Computed values

- Pb2SnS3 in I4/mmm: LDA (remark: doubtful: it includes the strain energy of another functional's geometry) ΔE_f -0.54 eV atom⁻¹
- ordered Cd0.75Zn0.25Se0.25Te0.75 in P3m1: PET-OMat-S (machine-learned potential) ΔE_f -0.49 eV atom⁻¹
- Cs2TiF2Br2Cl2 in Fmmm: PBEsol ΔE_f -2.30 eV atom⁻¹
- CaNi2AlGa in I-4m2: PBEsol ΔE_f -0.41 eV atom⁻¹
- Mo2Mn3Al in Cmmm: PBEsol ΔE_f -0.12 eV atom⁻¹
- SnGe8C7 in P3m1: r²SCAN+rVV10 ΔE_f 0.73 eV atom⁻¹
- MgCd2S2Se in I4mm: PBEsol ΔE_f -0.79 eV atom⁻¹
- Ga5N4As in R3m: LDA (remark: doubtful: it includes the strain energy of another functional's geometry) ΔE_f -0.60 eV atom⁻¹
- ordered AuAlSe0.5S1.5 in C2: HSE06 ΔE_f -0.69 eV atom⁻¹
- Sr2SH2 in P-3m1: PET-MAD-S 1.6 (machine-learned potential) ΔE_f -1.38 eV atom⁻¹
- Co2B in I4/mcm, ferromagnetic order: RPA@PBEsol (remark: doubtful: it includes the strain energy of another functional's geometry) ΔE_f -0.13 eV atom⁻¹
- Ta2Ag2C in R-3m: BEEF-vdW ΔE_f -0.17 eV atom⁻¹